Relaxed structures from a DFT study of an O vacancy near the interface of amorphous ZrO2 on amorphous Al2O3

They can include metastable forms and reference structures, such as a clean host or a free molecule. Learned potentials proposed many of the starting structures, and made any amorphous part.

A periodic cell (Al104O315Zr80, charge +1, net moment 1 μB), relaxed in HSE06:
499
Lattice="11 11 0 -11 11 0 0 0 23.5601" pbc="T T T"
Al 1.263 1.572 0.026
Al 3.249 7.131 0.104
O 0.681 15.538 0.147
Al 3.186 18.155 0.147
O 0.694 4.504 0.21
Zr 0 6.539 0.216
Zr -0.026 17.567 0.162
O -3.876 7.356 0.329
Zr 1.065 9.475 0.403
Zr -6.389 13.209 0.447
Zr 4.597 13.248 0.428
Zr 1.058 20.48 0.44
O 7.077 7.231 0.514
O -1.414 14.095 0.53
O 3.691 16.44 0.544
O -1.417 3.062 0.609
O 3.707 5.409 0.57
O -8.741 11.149 0.612
O 2.266 11.159 0.58
Zr -2.904 12.797 0.812
Zr 8.101 12.761 0.847
O -0.934 8.278 1.086
Zr 7.997 8.886 1.079
Zr -2.963 8.959 1.071
Zr -6.533 9.964 1.097
Zr 4.449 9.979 1.057
O -0.93 19.289 1.074
O 1.622 7.554 1.291
O 1.628 18.553 1.257
O 4.343 7.753 1.446
O 8.557 10.91 1.417
O -2.418 10.952 1.364
O -6.661 7.76 1.456
O -3.636 5.086 1.574
O -3.613 15.965 1.612
O 0.868 1.967 1.744
O 0.846 12.969 1.673
O -4.705 9.822 1.778
O 6.278 9.797 1.763
Zr -5.721 5.758 1.914
Zr 5.299 5.761 1.915
O -6.692 12.038 2.01
O 4.313 12.065 1.99
O -6.038 14.643 2.02
O 4.956 14.659 2.003
O -0.815 5.839 2.128
O -0.814 16.868 2.111
Zr 0.004 3.831 2.24
Zr -0.021 14.825 2.166
O 0.714 9.839 2.386
O 0.72 20.806 2.416
O -4.098 12.6 2.522
O 6.939 12.591 2.603
O -7.713 9.845 2.736
O 3.274 9.85 2.683
Zr -8.921 11.588 2.809
Zr 2.059 11.599 2.76
Zr -0.398 8.096 3.087
O 8.463 8.919 3.127
O -2.523 8.971 3.123
O 1.572 15.323 3.111
Zr -0.395 19.039 3.085
O 1.569 4.356 3.201
Zr 2.949 7.913 3.261
Zr 2.959 18.917 3.309
Zr -2.75 5.357 3.394
O 3.899 6.117 3.398
O -4.38 6.732 3.361
O 6.63 6.687 3.398
Zr -2.751 16.335 3.402
O 3.904 17.119 3.401
Zr -3.609 10.815 3.497
Zr 7.408 10.754 3.453
O -1.544 3.619 3.599
Zr -5.815 13.369 3.605
Zr 5.169 13.366 3.596
O -1.527 14.618 3.571
O 1.232 18.079 3.905
O 1.204 7.131 3.973
O -1.921 11.776 4.133
O -7.702 12.585 4.143
O 3.305 12.551 4.129
O 9.049 11.704 4.2
O -4.06 14.921 4.24
O 6.914 14.918 4.179
O -1.629 6.966 4.38
O 0.966 11.766 4.448
O -1.638 17.937 4.409
O -4.978 9.56 4.46
O 6.065 9.579 4.486
O -10.012 11.727 4.5
Zr 2.65 15.956 4.631
Zr 2.712 4.967 4.703
O 4.394 14.886 4.697
Zr -3.548 7.964 4.847
O -6.566 14.884 4.754
Zr 7.442 7.938 4.897
O -0.161 8.988 4.986
O -4.46 12.382 5.025
Zr -2.651 13.51 5.013
Zr 8.338 13.486 5.004
O -0.121 19.941 4.98
O 3.474 8.424 5.11
O -7.554 8.364 5.194
O 6.466 12.456 5.156
Zr 10.397 10.822 5.532
Zr -0.625 10.877 5.492
O -3.475 5.972 5.641
O -2.595 9.769 5.597
O 1.849 3.388 5.723
O 8.475 9.644 5.666
O 1.807 14.385 5.676
O -3.509 16.986 5.761
Zr -0.035 7.157 6.043
Zr -8.654 12.393 6.005
Zr 2.33 12.399 5.963
Zr 5.84 15.745 5.954
Zr -5.173 15.739 6.066
Zr -0.109 18.141 6.093
O 1.649 5.926 6.222
Zr -6.211 9.453 6.165
Zr 4.771 9.454 6.172
O 1.598 16.917 6.158
O -1.003 1.901 6.271
O -0.74 5.195 6.32
O -6.837 11.416 6.314
O -1.007 12.933 6.282
O -0.784 16.162 6.322
O 4.125 11.424 6.367
O 4.16 16.88 6.45
O 4.169 5.892 6.513
O -4.473 8.326 6.639
O -3.266 3.493 6.654
O 6.499 8.333 6.674
O 1.264 10.87 6.727
O -3.258 14.465 6.71
O -9.704 10.857 6.792
O 4.918 14.277 7.183
Zr 0.76 15.131 7.247
Zr 0.779 4.136 7.281
O -6.122 14.237 7.268
O 1.119 19.082 7.446
Zr -2.474 5.25 7.482
O 1.116 8.098 7.457
Zr -3.188 9.733 7.544
O -1.102 10.486 7.546
Zr 5.778 12.441 7.459
Zr -2.495 16.239 7.544
O -1.617 7.33 7.599
Zr 7.819 9.715 7.582
O 9.937 10.448 7.585
Zr -5.304 12.394 7.591
Zr 2.898 17.905 7.642
O -3.262 11.826 7.702
O 7.802 11.819 7.673
O -1.59 18.291 7.657
Zr 2.878 6.889 7.789
O -4.539 5.334 7.916
O -5.185 10.322 7.947
O 5.842 10.38 7.925
O 1.606 13.308 7.931
O 1.587 2.306 7.953
O -7.223 8.725 7.981
O 3.793 8.737 7.977
O -4.556 16.231 8.04
Zr -1.402 1.58 8.257
Zr -1.477 12.632 8.265
O -0.974 3.691 8.401
Zr 0.723 9.922 8.409
O -0.956 14.734 8.444
O 1.599 16.458 8.54
Zr 0.77 20.863 8.461
O 1.588 5.413 8.617
O -7.022 11.972 8.902
O 4.126 12.083 9.008
Zr 5.165 15.274 8.994
Zr -5.903 15.197 9.12
O 6.26 13.491 9.194
O -4.856 13.386 9.324
O -2.605 9.272 9.441
O 0.034 0.693 9.534
O -2.344 5.557 9.503
O 4.15 6.059 9.467
O 8.401 9.256 9.476
Zr 4.362 10.078 9.525
O -0.053 11.736 9.519
O 4.145 17.079 9.452
Zr -6.682 10.025 9.571
O -2.382 16.586 9.567
O 2.209 10.512 9.706
O 3.291 14.641 9.729
Zr -1.492 7.438 9.798
O -8.791 10.368 9.841
Zr -8.719 12.827 9.827
Zr 2.273 12.801 9.801
O 3.212 3.656 9.892
Zr -1.52 18.44 9.917
O 0.075 8.741 9.987
O 0.09 19.673 10.032
O -2.062 13.221 10.132
O -1.969 2.146 10.15
O 2.299 7.403 10.232
O -5.201 8.489 10.209
O 5.804 8.556 10.181
O 2.333 18.372 10.352
Zr 2.237 16.301 10.466
O 0.83 3.615 10.615
Zr -1.337 4.029 10.586
Zr 2.047 5.357 10.636
Zr -1.386 15.088 10.636
O -5.15 10.93 10.689
O 5.896 10.991 10.709
O 0.895 14.748 10.655
O -0.282 6.055 10.942
Zr 5.56 12.921 11.018
O 5.609 15.072 11.041
Zr -6.495 7.274 11.136
Zr 4.467 7.315 11.064
Zr -3.667 9.603 11.139
O -5.411 14.99 11.144
O -0.39 17.07 11.134
Zr 7.32 9.622 11.181
O 3.645 9.184 11.34
Zr -5.301 12.849 11.263
Zr -0.721 0.872 11.471
O -2.483 7.787 11.489
Zr 1.558 9.014 11.473
O -7.308 9.118 11.488
Zr -0.831 11.9 11.474
O -7.226 12.539 11.507
O 3.673 12.649 11.481
Zr 1.579 19.91 11.544
O -2.534 18.86 11.589
O 1.278 12.464 11.747
O 1.357 1.417 11.768
O -2.82 11.4 11.911
O 8.342 11.295 11.951
O -2.73 4.433 12.101
O 3.306 6.023 12.21
O -4.773 6.555 12.215
O 6.173 6.59 12.173
O -0.04 10.146 12.245
O -2.785 15.468 12.154
O 3.302 16.852 12.217
O -0.755 2.758 12.315
Al -4.448 4.816 12.25
O -0.809 13.789 12.25
Al -4.499 15.866 12.286
O -0.02 21.079 12.293
Al 0.955 3.188 12.446
Al 0.897 14.204 12.377
Al -0.15 6.281 12.718
O 6.485 13.06 12.848
O 0.979 4.925 12.879
O 1.113 7.55 12.855
Al -8.202 12.09 12.927
Al 2.725 12.239 12.929
Al -0.204 17.287 12.894
Al -3.304 7.289 13.04
O 1.184 18.444 13.044
O -3.801 9.051 13.107
O -4.603 13.045 13.12
Al -3.443 18.354 13.094
O 6.984 9.101 13.152
O 0.693 15.794 13.26
O -8.88 10.38 13.434
O 2.128 10.503 13.386
Al 8.124 12.305 13.448
Al -2.916 12.354 13.541
O -1.765 6.237 13.593
O 2.201 13.894 13.573
O 2.175 2.631 13.707
O -1.9 17.334 13.696
Al 2.653 6.703 13.776
O 4.252 11.664 13.823
O -1.157 11.758 13.806
Al 2.805 17.535 13.814
O -6.76 11.516 13.925
O 9.948 11.742 13.879
O -4.346 4.574 14.009
O -7.28 8.089 14.046
O 3.66 8.26 13.975
Al 0.351 10.667 14.022
O -4.433 15.701 14.047
Al -2.563 4.508 14.057
Al -2.635 15.565 14.111
Al 0.345 21.566 14.055
Al -7.375 9.86 14.336
Al 5.655 12.532 14.34
O -2.358 2.771 14.418
Al 3.606 10.051 14.412
O -2.345 13.844 14.438
Al -3.872 9.655 14.742
O -3.856 11.405 14.739
O 7.055 11.453 14.678
Al -5.413 12.377 14.694
O 4.44 16.823 14.699
O 4.165 5.897 14.775
O -4.026 7.234 14.847
Al 6.843 9.681 14.816
O 6.721 7.314 14.887
Al 1.511 15.067 14.865
Al -0.884 2.024 15.119
Al -5.894 7.461 15.098
Al 4.881 7.585 15.127
O 0.836 12.169 15.099
Al -0.791 13.102 15.086
O -5.557 9.411 15.232
O 1.745 6.844 15.327
O -0.01 9.507 15.326
Al 5.463 15.569 15.292
Al -5.696 15.667 15.268
O 1.976 16.822 15.275
Al 1.707 2.806 15.405
O 5.186 9.502 15.441
O -9.988 11.98 15.377
O -0.177 20.579 15.418
O 0.007 3.525 15.529
O 5.255 13.785 15.543
O -5.943 13.929 15.482
O -0.175 14.808 15.521
O -2.579 9.109 15.802
O 8.21 9.139 15.8
O -2.44 5.049 15.905
O -2.598 16.204 15.944
O -7.833 10.219 16.046
O 3.063 10.79 15.96
Al -2.633 7.278 16.061
Al 0.527 7.998 16.106
Al -2.851 18.264 16.066
O 2.377 14.175 16.188
O -0.878 6.906 16.285
Al 2.149 12.312 16.254
O -1.407 12.151 16.443
O -1.072 18.057 16.402
Al -0.619 5.038 16.526
O 9.558 12.137 16.515
Al -1.461 10.31 16.566
Al 9.252 10.351 16.573
Al -0.812 16.155 16.605
Al -8.901 11.44 16.743
O -5.746 11.8 16.666
Al 0.005 19.405 16.707
O 4.265 7.401 16.822
O -6.417 7.566 16.775
Al -6.183 10.113 16.765
Al 2.587 6.466 16.918
O -5.161 15.882 17.018
O 5.917 15.907 17.022
Al 2.146 17.224 17.015
O -8.666 13.194 17.061
Al 4.282 10.324 17.23
Al -5.591 13.463 17.207
Al 5.481 13.393 17.316
Al -3.302 4.617 17.447
O 0.937 5.296 17.408
O -3.805 13.774 17.38
Al -3.392 15.566 17.434
O 1.615 18.944 17.36
O 1.611 7.848 17.539
O 5.277 11.727 17.526
O 7.236 13.824 17.497
O 0.638 16.517 17.555
O -3.5 7.151 17.655
Al -2.563 12.56 17.673
O -3.702 18.183 17.652
Al 2.124 3.888 17.785
O -3.026 10.89 17.789
O 7.963 10.897 17.83
Al 8.414 12.576 17.754
O -0.656 20.704 17.832
O -0.491 9.888 17.885
O 3.312 5.211 18.046
Al 5.564 7.613 18.003
Al -5.22 7.689 17.997
O 2.442 12.544 17.957
Al 2.532 14.379 17.972
O 3.194 16.245 18.036
O -1.328 4.377 18.101
O -1.475 15.356 18.095
O 5.456 9.328 18.217
O -5.392 9.468 18.218
O 2.914 10.094 18.443
O -8.649 10.526 18.364
O 4.386 14.21 18.517
O -6.446 14.062 18.646
Al 4.913 16.021 18.57
Al -5.993 15.897 18.668
Al 6.798 10.21 18.924
Al 2.025 19.792 18.858
Al 2.008 8.72 18.967
Al -3.951 10.162 19.027
O 1.158 14.59 19.146
O 1.098 3.629 19.175
O -3.349 5.046 19.198
Al 0.052 5.142 19.231
O -3.49 16.06 19.169
Al 0.081 16.053 19.234
O -1.959 2.003 19.308
O -5.608 6.619 19.305
O -2.015 13.055 19.254
O 5.298 6.562 19.359
Al -3.077 17.926 19.428
Al -2.955 6.857 19.464
Al -0.315 10.454 19.474
Al 2.639 11.532 19.485
Al -0.424 21.42 19.457
O -1.331 17.834 19.642
O -1.213 6.682 19.689
O 7.579 8.815 19.706
Al -2.26 14.816 19.739
O 0.639 0.78 19.847
Al -2.198 3.765 19.773
O -3.302 8.722 19.766
Al -8.594 11.423 19.911
O 0.846 11.69 19.86
O 0.606 20.052 19.9
O 0.602 9.032 20
O -7.986 8.02 20.071
O 1.074 17.279 20.147
O 1.116 6.236 20.174
O 2.981 7.946 20.212
O -4.347 11.403 20.276
O 6.619 11.417 20.288
O -8.39 13.044 20.424
Al 1.002 13.371 20.425
O 5.311 15.46 20.388
Al 0.815 2.502 20.477
O 2.755 13.056 20.453
Al -7.069 14.186 20.501
O -5.712 15.435 20.501
O -1.626 10.841 20.57
O 9.325 10.75 20.604
Al 3.963 14.268 20.59
Al -0.075 18.558 20.598
Al -0.006 7.537 20.651
Al -2.803 12.309 20.704
Al 8.177 12.252 20.739
O -0.809 15.212 20.719
O -0.729 4.046 20.775
O -7.346 10.575 20.815
O 3.683 10.654 20.802
Al 2.674 6.306 21.026
O -3.239 14.058 21.041
Al 2.642 17.346 20.98
Al -5.318 6.061 21.145
O 7.783 14.025 21.05
Al 5.662 6.073 21.213
O -3.714 6.848 21.181
O -3.777 17.919 21.171
O 2.934 4.5 21.345
O 2.944 15.564 21.335
Al 7.181 8.658 21.417
Al -7.054 8.802 21.412
Al 3.896 8.892 21.413
Al -3.765 8.58 21.499
Al -5.756 11.251 21.456
Al 5.212 11.281 21.467
O -5.355 9.331 21.622
O -6.017 13.177 21.564
O 5.025 13.264 21.627
O 5.602 9.354 21.706
O -6.731 6.959 21.838
Al -4.705 14.448 21.839
Al 6.36 14.448 21.894
O 4.273 6.945 21.956
O 0.425 13.45 22.121
O 0.425 2.409 22.225
Al -1.534 10.679 22.323
O -0.048 19.028 22.299
O -0.012 7.995 22.357
Al 9.439 10.604 22.363
O 8.405 12.014 22.51
O -2.595 12.059 22.48
O -4.706 5.063 22.598
O -2.621 9.327 22.594
O 8.311 9.275 22.619
Al -0.713 14.859 22.564
O -4.676 16.052 22.619
O 1.904 17.38 22.64
Al -0.709 3.822 22.663
O 1.911 6.33 22.681
O -1.629 5.449 22.956
O -1.642 16.484 22.953
Al 2.461 4.541 23.126
O -7.906 8.915 23.061
O 3.067 8.925 23.081
O 0.015 10.953 23.069
Al 2.443 15.571 23.103
O -0.009 21.903 23.082
O -5.97 11.301 23.225
O 5.049 11.354 23.237
O 2.735 13.801 23.437
O 2.75 2.774 23.474
Al -3.316 5.748 23.477
Al 1.232 12.552 23.506
O -4.487 13.671 23.483
O 6.553 13.694 23.542
Al -3.31 16.676 23.539

A periodic cell (Al104O315Zr80), relaxed in HSE06:
499
Lattice="11 11 0 -11 11 0 0 0 23.5601" pbc="T T T"
Al -3.258 16.662 0.001
O 0.722 4.488 0.146
Zr 0.012 17.56 0.146
Zr 0.025 6.519 0.246
O 0.698 15.516 0.152
Al 3.236 18.129 0.151
O -3.97 7.279 0.443
Zr 1.091 9.464 0.374
Zr -6.381 13.222 0.445
Zr 4.614 13.22 0.433
Zr 1.094 20.462 0.408
O -1.379 3.048 0.517
O 3.839 5.335 0.502
O 7.14 7.226 0.506
O 2.282 11.146 0.539
O -1.415 14.081 0.524
O -8.71 11.129 0.587
O 3.716 16.415 0.572
Zr -2.916 12.785 0.81
Zr 8.124 12.775 0.799
Zr 8.043 8.879 1.021
Zr 4.455 9.97 1.044
O -0.905 19.28 1.039
O -1.065 8.173 1.093
Zr -3.013 8.914 1.087
Zr -6.546 9.974 1.101
O 1.635 18.549 1.266
O 4.345 7.69 1.444
O -2.463 10.929 1.367
O 8.562 10.924 1.406
O 1.415 7.609 1.466
O -6.651 7.751 1.48
O -3.596 5.018 1.583
O -3.59 15.955 1.627
O 0.859 1.926 1.679
O 6.293 9.757 1.716
O 0.857 12.959 1.662
O -4.739 9.805 1.818
Zr -5.661 5.77 1.904
Zr 5.333 5.696 1.96
O -6.718 12.045 2.012
O 4.333 12.017 1.988
O 4.984 14.631 2.002
O -0.797 5.741 2.129
O -6.031 14.623 2.059
O -0.785 16.863 2.104
Zr 0.001 3.78 2.203
Zr -0.012 14.821 2.16
O 0.62 9.919 2.324
O 0.717 20.815 2.377
O -4.11 12.592 2.525
O 3.208 9.798 2.627
O 6.959 12.599 2.59
O -7.72 9.839 2.745
Zr 2.035 11.584 2.743
Zr -8.936 11.575 2.782
Zr -0.353 8.125 3.031
O 8.489 8.915 3.091
O -2.534 8.985 3.133
O 1.579 15.306 3.116
Zr -0.355 19.032 3.059
O 1.586 4.306 3.155
Zr 2.944 7.859 3.237
Zr 2.998 18.899 3.313
Zr -2.698 5.338 3.38
O 3.894 6.068 3.395
O -4.335 6.71 3.357
O 6.637 6.671 3.403
Zr 7.429 10.75 3.356
Zr -2.726 16.334 3.426
O 3.944 17.101 3.405
Zr -3.611 10.8 3.482
O -1.53 3.556 3.578
Zr -5.828 13.325 3.624
Zr 5.169 13.361 3.6
O -1.519 14.61 3.571
O 1.266 18.065 3.89
O 1.202 7.114 4.023
O -1.928 11.762 4.141
O -7.716 12.556 4.147
O 3.284 12.556 4.1
O -4.051 14.924 4.245
O 6.948 14.93 4.198
O -1.602 6.968 4.346
O 9.002 11.66 4.268
O 0.963 11.749 4.448
O -1.612 17.941 4.395
O -4.965 9.553 4.479
O 6.121 9.621 4.473
O -10.027 11.71 4.487
Zr 2.669 15.953 4.625
Zr 2.702 4.907 4.675
O 4.411 14.877 4.705
O -6.565 14.851 4.77
Zr 7.467 7.946 4.89
Zr -3.523 7.958 4.851
O -0.136 9 4.947
O -0.071 19.94 4.949
O -4.463 12.38 5.039
Zr -2.65 13.5 5.014
Zr 8.33 13.485 5.028
O 3.509 8.415 5.062
O -7.533 8.344 5.208
O 6.424 12.527 5.202
Zr 10.406 10.796 5.545
Zr -0.636 10.859 5.498
O -2.57 9.735 5.628
O 1.821 3.35 5.7
O -3.465 5.992 5.674
O 8.559 9.53 5.721
O 1.827 14.384 5.684
O -3.483 16.986 5.75
Zr 2.32 12.389 5.947
Zr -0.001 7.144 5.972
Zr -8.663 12.366 5.999
Zr 5.861 15.736 5.966
Zr 4.781 9.458 6.139
Zr -5.155 15.732 6.057
O 1.601 16.92 6.146
Zr -0.105 18.142 6.088
O 1.663 5.889 6.188
Zr -6.195 9.442 6.177
O -0.973 1.931 6.281
O -0.749 5.217 6.315
O -6.831 11.408 6.327
O 4.123 11.416 6.316
O -1.012 12.92 6.284
O -0.78 16.157 6.304
O 4.187 5.889 6.511
O 4.167 16.869 6.451
O -3.235 3.514 6.673
O -4.466 8.316 6.65
O 6.492 8.339 6.652
O 1.261 10.865 6.742
O -3.255 14.462 6.707
O -9.711 10.84 6.792
Zr 0.756 4.121 7.249
O 4.912 14.28 7.194
Zr 0.755 15.131 7.241
O -6.082 14.225 7.266
O 1.123 8.085 7.408
Zr 5.755 12.435 7.433
O 1.118 19.091 7.438
Zr -2.475 5.304 7.505
Zr -2.479 16.23 7.548
Zr -3.175 9.692 7.577
Zr 7.811 9.724 7.583
O -1.102 10.466 7.557
O 9.931 10.471 7.605
O 7.796 11.829 7.635
Zr -5.288 12.373 7.601
Zr 2.9 17.901 7.628
Zr 2.886 6.897 7.739
O -1.649 7.351 7.653
O -3.251 11.807 7.716
O -1.564 18.256 7.682
O -4.542 5.317 7.94
O 3.789 8.738 7.929
O 5.828 10.382 7.912
O 1.553 13.304 7.93
O 1.581 2.306 7.957
O -7.221 8.714 7.987
O -5.176 10.306 7.967
O -4.545 16.239 8.027
Zr -1.415 1.616 8.254
Zr -1.465 12.619 8.273
O -0.959 3.734 8.429
Zr 0.706 9.885 8.402
O -0.972 14.739 8.44
O 1.589 16.464 8.529
Zr 0.743 20.856 8.473
O 1.571 5.428 8.566
O -7.027 11.954 8.911
O 4.037 12.042 8.93
Zr 5.151 15.256 9.011
Zr -5.86 15.177 9.11
O 6.209 13.447 9.211
O -4.857 13.365 9.348
O 0.023 0.727 9.536
O -2.376 5.584 9.544
O 4.144 6.015 9.498
O -2.619 9.285 9.5
O 8.371 9.252 9.47
Zr 4.322 10.068 9.502
O -0.068 11.707 9.532
O 4.129 17.068 9.455
Zr -6.687 10.004 9.581
O -2.41 16.575 9.578
O 2.177 10.469 9.719
O 3.264 14.634 9.724
O 3.238 3.61 9.81
O -8.809 10.383 9.838
Zr -8.727 12.76 9.813
Zr 2.261 12.788 9.779
Zr -1.539 7.452 9.883
Zr -1.542 18.431 9.923
O 0.07 8.695 9.991
O 0.07 19.665 10.024
O -1.991 2.185 10.141
O -2.055 13.213 10.14
O 2.341 7.42 10.169
O -5.217 8.484 10.215
O 5.773 8.538 10.163
O 2.312 18.373 10.358
Zr 2.195 5.339 10.492
Zr 2.216 16.308 10.459
Zr -1.37 4.088 10.625
Zr -1.405 15.087 10.649
O 0.867 3.762 10.7
O -5.192 10.935 10.718
O 5.835 10.974 10.685
O 0.86 14.77 10.653
O -0.373 6.047 11.099
Zr -6.515 7.265 11.138
Zr 4.462 7.335 11.09
Zr 5.583 12.908 11.067
O 5.606 15.06 11.056
O -0.429 17.074 11.141
Zr -3.711 9.621 11.198
Zr 7.289 9.634 11.178
O -5.434 14.989 11.164
Zr -5.368 12.852 11.296
O 3.63 9.185 11.359
Zr -0.795 0.901 11.465
Zr 1.54 9.012 11.467
O -7.323 9.104 11.48
Zr -0.857 11.907 11.492
O -7.289 12.533 11.521
O 3.68 12.637 11.46
O -2.542 7.839 11.571
O -2.569 18.87 11.589
Zr 1.559 19.921 11.563
O 1.274 12.476 11.73
O 1.291 1.447 11.771
O 8.239 11.345 11.903
O -2.844 11.394 11.941
O -2.755 4.458 12.137
O 3.209 6.033 12.204
O -4.818 6.551 12.239
O 6.149 6.59 12.188
O -0.043 10.15 12.243
O -2.803 15.46 12.169
O 3.273 16.848 12.22
O -0.079 21.093 12.238
O -0.783 2.792 12.303
Al -4.475 4.816 12.288
O -0.815 13.79 12.268
Al -4.516 15.864 12.307
Al 0.919 3.216 12.413
Al 0.888 14.212 12.371
Al -0.206 6.301 12.852
O 1.094 7.552 12.864
Al 2.713 12.247 12.912
O 6.46 13.098 12.897
Al -0.238 17.285 12.9
Al -8.295 12.169 12.961
O 1.138 18.447 13.037
Al -3.406 7.333 13.104
O 6.956 9.119 13.147
O -4.662 12.998 13.144
Al -3.462 18.365 13.102
O -3.969 9.083 13.165
O 0.817 4.882 13.31
O -8.916 10.36 13.349
O 0.678 15.8 13.254
O 2.112 10.518 13.396
Al 8.094 12.322 13.484
O 2.2 2.832 13.606
Al -2.976 12.302 13.591
O 2.191 13.897 13.566
O -1.867 6.301 13.673
O -1.928 17.338 13.7
Al 2.641 6.792 13.781
O -1.188 11.745 13.815
O 4.238 11.684 13.819
O 9.812 11.723 13.817
Al 2.751 17.526 13.808
O -4.382 4.587 14.049
O 3.663 8.3 13.966
Al 0.328 10.668 14.035
O -6.89 11.586 13.996
Al 0.272 21.584 13.985
Al -2.592 4.53 14.121
O -7.383 8.092 14.085
Al -2.66 15.548 14.137
O -4.454 15.694 14.064
O -2.355 2.793 14.434
Al -7.454 9.878 14.37
Al 3.597 10.077 14.417
Al 5.629 12.545 14.379
O -2.388 13.816 14.447
O 4.193 5.94 14.694
O 7.016 11.459 14.696
Al -5.486 12.359 14.747
O 4.394 16.822 14.732
Al 6.836 9.684 14.826
O -3.952 11.37 14.792
Al 1.629 4.049 14.881
O -4.167 7.316 14.913
O 6.728 7.342 14.886
Al -4.067 9.605 14.86
Al 1.488 15.062 14.866
O 0.871 1.077 14.998
Al -0.775 2.07 15.042
Al 4.876 7.596 15.127
O 0.82 12.172 15.101
Al -0.817 13.096 15.083
Al -6.04 7.487 15.186
O 1.704 6.909 15.329
O -0.055 9.519 15.334
Al 5.427 15.576 15.336
Al -5.74 15.67 15.277
O 1.944 16.808 15.269
O -5.782 9.436 15.386
O -0.206 20.595 15.37
O -0.128 3.728 15.487
O 5.175 9.51 15.454
O -5.935 13.927 15.519
O -0.201 14.804 15.508
O 5.24 13.775 15.604
O -2.661 9.109 15.822
O 8.216 9.16 15.797
O -2.552 5.153 15.947
O -8.095 10.356 15.979
O 3.074 10.812 15.971
O -2.596 16.204 15.955
Al -2.706 7.271 16.081
Al -2.824 18.284 16.053
Al 0.48 8.042 16.174
Al -8.911 11.881 16.196
O 2.357 14.172 16.189
O -0.935 6.958 16.321
Al 2.137 12.319 16.253
O -1.425 12.145 16.444
O -1.045 18.066 16.384
Al 9.299 10.39 16.521
O 9.653 12.184 16.474
Al -0.725 5.11 16.586
Al -1.531 10.302 16.575
Al -0.801 16.162 16.614
O -5.888 11.787 16.743
Al 0.045 19.427 16.673
O 4.247 7.36 16.807
Al 2.516 6.388 16.916
O -6.589 7.469 16.872
Al -6.585 10.181 17.035
O -5.187 15.924 17.017
Al 2.191 17.217 17.006
O 5.878 15.9 17.065
Al 4.286 10.306 17.238
Al -5.614 13.438 17.238
O -8.687 13.101 17.314
O 1.638 18.923 17.344
Al 5.506 13.363 17.374
O -3.818 13.788 17.385
Al -3.425 15.59 17.442
Al -3.343 4.642 17.497
O 0.81 5.346 17.508
O 7.25 13.829 17.536
O 0.667 16.505 17.547
Al 1.982 3.83 17.639
O 1.607 7.829 17.562
O 5.316 11.685 17.605
O -3.683 18.175 17.636
O -3.57 7.152 17.681
Al -2.574 12.576 17.673
Al 8.519 12.638 17.722
O -3.04 10.908 17.793
O 8.006 10.967 17.769
O -0.637 20.7 17.786
O -0.535 9.844 17.877
Al 5.566 7.575 17.97
Al -5.297 7.67 18.015
O 2.465 12.537 17.954
Al 2.532 14.375 17.974
O -1.438 4.383 18.104
O 3.223 5.148 18.074
O -1.443 15.352 18.104
O 3.189 16.196 18.056
O 5.471 9.293 18.191
O -5.408 9.431 18.208
O 2.915 10.075 18.445
O -8.004 10.214 18.425
O 4.394 14.177 18.567
Al -6.074 15.893 18.64
Al 4.904 16.003 18.617
O -6.367 14.068 18.684
Al 6.804 10.265 18.825
Al 2.176 19.695 18.85
Al 2.016 8.698 18.98
Al -3.995 10.153 18.991
O 1.161 14.566 19.145
O 1.022 3.593 19.169
O -3.405 5.078 19.247
Al 0.101 16.04 19.224
O -3.445 16.087 19.178
O -1.879 2.026 19.305
Al 0.029 5.128 19.299
O 5.27 6.541 19.329
O -2.004 13.044 19.253
O -5.645 6.608 19.353
Al -3.009 17.967 19.384
Al -0.321 21.373 19.392
Al -2.97 6.882 19.477
Al -0.329 10.433 19.462
Al 2.636 11.521 19.479
O 7.645 8.886 19.625
O -1.273 17.851 19.623
O -1.228 6.753 19.694
Al -8.339 11.354 19.731
O -10.129 11.638 19.657
Al -2.243 14.813 19.735
Al -2.231 3.787 19.774
O -3.308 8.745 19.763
O 0.834 11.678 19.825
O 0.704 20.003 19.815
O 0.611 9.034 20.009
O 2.984 7.933 20.234
O 1.106 17.232 20.17
O 3.052 18.936 20.157
Al 0.985 2.327 20.348
O 1.088 6.227 20.263
O -4.349 11.385 20.276
O 6.668 11.403 20.266
O -8.26 12.978 20.342
Al 0.983 13.351 20.418
O 5.303 15.444 20.431
O 2.734 13.029 20.475
Al -7.014 14.182 20.486
O -5.686 15.44 20.512
O -1.613 10.828 20.593
O 9.465 10.782 20.563
Al 3.954 14.234 20.593
Al 0 18.556 20.571
Al -0.014 7.554 20.685
Al 8.231 12.243 20.694
Al -2.8 12.29 20.698
O -0.791 15.194 20.722
O -0.848 4.228 20.786
O 3.706 10.65 20.788
O -7.296 10.571 20.928
Al 2.68 6.288 21.025
O -3.216 14.039 21.04
O 7.754 13.983 21.005
Al 2.669 17.312 21.015
Al 5.749 6.074 21.14
O -3.74 17.987 21.087
Al -5.299 6.056 21.179
O -3.714 6.875 21.212
O 2.944 4.489 21.33
Al 7.232 8.723 21.326
Al 3.934 8.904 21.383
Al 5.247 11.28 21.445
O 2.957 15.535 21.364
Al -3.754 8.606 21.478
Al -7.024 8.793 21.457
Al -5.717 11.25 21.506
O -5.984 13.187 21.601
O 5.027 13.228 21.614
O -5.33 9.326 21.7
O 5.639 9.364 21.667
Al -4.674 14.465 21.84
O -6.695 6.939 21.929
O 4.363 6.936 21.91
Al 6.352 14.433 21.861
O 0.458 2.397 22.071
O 0.426 13.426 22.122
Al 9.509 10.616 22.313
Al -1.55 10.657 22.348
O 0.032 19.05 22.278
O 0.067 8.022 22.404
O -2.634 12.025 22.486
O 8.45 12.003 22.474
Al -0.673 3.844 22.571
O -4.66 5.036 22.599
O -2.616 9.282 22.618
O 8.364 9.294 22.564
Al -0.698 14.844 22.56
O -4.565 16.085 22.559
O 1.93 17.356 22.669
O 2.015 6.357 22.755
O -1.609 5.491 22.994
O -1.6 16.483 22.952
Al 2.495 4.517 23.106
O -7.889 8.898 23.095
O 3.138 8.883 23.086
O 0.004 10.936 23.084
Al 2.468 15.547 23.131
O 0.041 21.941 23.068
O 5.063 11.33 23.224
O -5.891 11.326 23.277
O -8.25 13.746 23.448
Al 1.248 1.529 23.504
Al -3.295 5.732 23.5
Al 3.499 7.065 23.534
Al 1.242 12.541 23.496
O -4.476 13.727 23.51
O 6.561 13.666 23.512
O 2.752 13.779 23.452
